{"formula": "B/NbSi₂(101̄2) (Si-terminated surface)", "case": "1.0 B/nm², most stable site", "xc": "rev-vdW-DF2", "vibrational frequency of B in the fixed host (lowest of three modes) [cm⁻¹]": 374, "vibrational frequency of B in the fixed host (middle of three modes) [cm⁻¹]": 550, "vibrational frequency of B in the fixed host (highest of three modes) [cm⁻¹]": 642}
{"formula": "one boron atom introduced into the amorphous Ru₅₀Ta₅₀ structure", "case": "in one cell, at the most stable site, with nearby atoms Ru 2.09, Ru 2.12, Ru 2.13, Ta 2.36, Ru 2.44, Ta 2.47, Ta 2.54, Ta 2.81 Å away", "xc": "r²SCAN", "remark": "a learned potential made the glass", "vibrational frequency of B in the fixed host (lowest of three modes) [cm⁻¹]": 369, "vibrational frequency of B in the fixed host (middle of three modes) [cm⁻¹]": 501, "vibrational frequency of B in the fixed host (highest of three modes) [cm⁻¹]": 653}